Task: estimate the r²SCAN result for a (001)-oriented SrLa2Sc2O7 surface (I4/mmm).
Answer: specific surface energy 1.0 J/m²

Task: estimate the r²SCAN result for a (111)-oriented ordered Gd3In0.125Ga0.875O6 surface (Cm) (remark: may be polar).
Answer: specific surface energy 1.3 J/m²

Task: estimate the r²SCAN result for a (0001)-oriented Cu4SnP10 surface (R3m).
Answer: specific surface energy 0.7 J/m²

Q: What does r²SCAN give for the (110) surface of Co2VGe (Fm-3m)?
A: The specific surface energy is 2.1 J/m².

Task: estimate the r2SCAN+rVV10 result for a (110)-oriented kesterite Cu2ZnSiTe4 surface (remark: may be polar).
Answer: specific surface energy 0.6 J/m²

Task: estimate the r²SCAN result for a (11-1)-oriented HfWO4 surface (P2/c) (remark: perhaps lowered by a distortion).
Answer: specific surface energy 0.9 J/m²

Task: estimate the r2SCAN+rVV10 result for a (10-14)-oriented MoF3 surface (R-3c).
Answer: specific surface energy 1.3 J/m²

Q: What does r²SCAN give for a (114)-oriented scheelite-type BaWO4 surface?
A: The specific surface energy is 0.6 J/m².